Simulation summary

r²SCAN predicts that the (001) surface plane of Ta2YN4 (space group Cmcm) (slab: large) has a H adsorption energy (r2SCAN) of -0.954 eV.
r²SCAN gives Sn2Au (space group Pbca) a magnetization M of 0.0 μB/atom.